{"formula": "VS2", "sg": "P42/mnm", "xc": "r2SCAN", "density of states within about 0.4 eV of the Fermi level [states/eV per atom]": 0.794}
{"formula": "Pd3Pt3Ag2", "sg": "P2/m", "xc": "HSE06", "density of states within about 0.4 eV of the Fermi level [states/eV per atom]": 0.698, "highest zone-centre vibration of the computed cell [cm⁻¹]": 218.0, "energy of mixing from Pt3Ag and Pd3Ag in the R-3m structure [meV/atom]": -13.94}
{"formula": "TiNb₅Fe₄Pd₂", "sg": "I4/mmm", "xc": "MS2", "density of states within about 0.4 eV of the Fermi level [states/eV per atom]": 0.663}
{"formula": "AlB2-type TaB2", "sg": "P6/mmm", "xc": "PBEsol", "density of states within about 0.4 eV of the Fermi level [states/eV per atom]": 0.330, "Drude plasma energy (mean over directions) [eV]": 9.225, "Drude plasma energy (in the basal plane) [eV]": 9.113, "Drude plasma energy (along c) [eV]": 9.446, "resistivity times mean free path, ρλ (mean over directions) [10⁻¹⁶ Ω m²]": 5.703, "resistivity times mean free path, ρλ (in the basal plane) [10⁻¹⁶ Ω m²]": 5.776}
{"formula": "CdPbGeO₄", "sg": "Pmc2₁", "xc": "MN15-L", "density of states within about 0.4 eV of the Fermi level [states/eV per atom]": 0.094}
{"formula": "Nb₄VCrC₂N₄", "sg": "Cm", "xc": "HSE06", "density of states within about 0.4 eV of the Fermi level [states/eV per atom]": 0.260, "highest zone-centre vibration of the computed cell [cm⁻¹]": 700.3}
{"formula": "WRu", "sg": "P1̄", "xc": "LDA", "density of states within about 0.4 eV of the Fermi level [states/eV per atom]": 0.789, "Drude plasma energy (mean over directions) [eV]": 5.372, "resistivity times mean free path, ρλ (mean over directions) [10⁻¹⁶ Ω m²]": 9.824}
{"formula": "BaSrAg₄Ge₂Si₂", "sg": "Amm2", "xc": "r2SCAN", "density of states within about 0.4 eV of the Fermi level [states/eV per atom]": 0.332, "highest zone-centre vibration of the computed cell [cm⁻¹]": 313.7, "energy of mixing from SrAg2GeSi and BaAg2GeSi in the I4mm structure [meV/atom]": 5.257}
{"formula": "TaPd₂Al", "sg": "Cmmm", "xc": "HISS+SOC", "density of states within about 0.4 eV of the Fermi level [states/eV per atom]": 0.454}
{"formula": "GeSe", "sg": "P1̄", "xc": "r²SCAN+D3(BJ)", "density of states within about 0.4 eV of the Fermi level [states/eV per atom]": 0.079, "highest zone-centre vibration of the computed cell [cm⁻¹]": 303.3}
{"formula": "VRuPt₂", "sg": "P4/mmm", "xc": "LDA", "density of states within about 0.4 eV of the Fermi level [states/eV per atom]": 1.038, "spin polarisation near the Fermi level [%]": 15.58, "largest spin moment on one atom [μB]": 0.340}
{"formula": "MoRu₂IrAl₂", "sg": "I4mm", "xc": "r²SCAN+SOC", "density of states within about 0.4 eV of the Fermi level [states/eV per atom]": 0.446}
{"formula": "ZrV₂N₃", "sg": "P4/mmm", "case": "lattice parameters set to ZrTi₂N₃ values", "xc": "r2SCAN", "density of states within about 0.4 eV of the Fermi level [states/eV per atom]": 0.580, "spin polarisation near the Fermi level [%]": 60.27, "largest spin moment on one atom [μB]": 1.736}
{"formula": "Sr₂RuCdO₆", "sg": "C2/m", "xc": "AM05", "density of states within about 0.4 eV of the Fermi level [states/eV per atom]": 0.413, "spin polarisation near the Fermi level [%]": 68.82, "largest spin moment on one atom [μB]": 1.248}
{"formula": "Ga₄Al₂BSb₇", "sg": "R3m", "xc": "HSE06", "density of states within about 0.4 eV of the Fermi level [states/eV per atom]": 0.042}
{"formula": "HfZrTi₂Ta₄Ge₄", "sg": "Amm2", "case": "at 4 gigapascals", "xc": "r²SCAN+SOC", "density of states within about 0.4 eV of the Fermi level [states/eV per atom]": 0.505}
{"formula": "V3Mo3Al2C4", "sg": "P3m1", "xc": "PBEsol", "density of states within about 0.4 eV of the Fermi level [states/eV per atom]": 0.644, "shear modulus (Hill average) [GPa]": 140.2, "Young's modulus (Hill average) [GPa]": 347.1, "elastic constant C11 [GPa]": 415.0, "elastic constant C12 [GPa]": 131.4, "elastic constant C13 [GPa]": 133.0}
{"formula": "Mg2CdSc6Zn3", "sg": "Cmmm", "xc": "HSE06", "density of states within about 0.4 eV of the Fermi level [states/eV per atom]": 0.621, "energy of mixing from MgSc2Zn and CdSc2Zn in the P4/mmm structure [meV/atom]": -3.090}
{"formula": "Ti₂BiSb₃", "sg": "Fmm2", "xc": "LDA", "density of states within about 0.4 eV of the Fermi level [states/eV per atom]": 0.458}
{"formula": "Ni₈B₃C", "sg": "P422", "xc": "PBEsol", "density of states within about 0.4 eV of the Fermi level [states/eV per atom]": 0.613, "shear modulus (Hill average) [GPa]": 93.90, "Young's modulus (Hill average) [GPa]": 253.4, "elastic constant C11 [GPa]": 452.2, "elastic constant C12 [GPa]": 238.9, "elastic constant C13 [GPa]": 196.5}
{"formula": "Cd₂N₂SeS₅", "sg": "P1", "xc": "optB88-vdW", "density of states within about 0.4 eV of the Fermi level [states/eV per atom]": 0.180}
{"formula": "Cu₃AsSe₂S₂", "sg": "Cmm2", "xc": "WC", "density of states within about 0.4 eV of the Fermi level [states/eV per atom]": 0.451}
{"formula": "Ni3Pb", "sg": "I4/mmm", "xc": "PBEsol", "density of states within about 0.4 eV of the Fermi level [states/eV per atom]": 0.988, "highest zone-centre vibration of the computed cell [cm⁻¹]": 245.7}
{"formula": "HfZrPb₄", "sg": "P1̄", "xc": "PBEsol", "density of states within about 0.4 eV of the Fermi level [states/eV per atom]": 0.457, "highest zone-centre vibration of the computed cell [cm⁻¹]": 157.4, "energy of mixing from ZrPb2 and HfPb2 in the Cmcm structure [meV/atom]": 0.016}